## HfO₂ with an interfacial layer of SiO₂ on Si₀.₇₅Ge₀.₂₅(001) strained to match silicon, O vacancy (charge 0; at the Si0.75Ge0.25/SiO2 interface at the channel's upper face; nearest its centre are Si at 1.3 Å, Si at 1.3 Å and O at 2.2 Å) in a stack
PBEsol on HSE06 geometries results
remark: atoms' shifts narrowly missed their lab check; one small model of the interface; the alloy is an ordered stand-in
change in initial-state Si 2p binding energy caused by the defect at one atom 4.2 Å from its centre: -0.02 eV

## single Mn atom on freestanding 1T-HfSe₂ monolayer with two Se vacancies at nearest sites on opposite faces
r2SCAN+rVV10 results
remark: this method missed its lab check; the top is a crossing of two electronic states; the empty opening is metastable
energy at the top of the pass-through barrier, relative to the atom far from the sheet: -1.44 eV
E_f of the penetration transition state (μ_Mn = bulk Mn): 2.02 eV
relative energy of the pass-through transition state (zero: adatom on pristine sheet): 0.64 eV

## gaseous ZnMe(OtBu), name: (tert-butoxo)(methyl)zinc
ωB97M-V without VV10//ωB97X-D3(BJ) results
permanent electric dipole moment: 1.28 D

## a 6-atom Al cluster on bare tetragonal W2N(001), of the β-Mo2N type, lowest flat-lying form
PBEsol results
remark: the surface is metastable, as it has a lower form
shortest intracluster Al–Al distance: 2.94 Å
shortest distance to a surface N atom: 1.94 Å
Q_Bader of the cluster: 4.52 e
net Hirshfeld spin moment of the cluster: 0.0 Bohr magnetons
cluster/support interaction energy with the isolated cluster kept at its adsorbed geometry (positive for attraction): 17.40 eV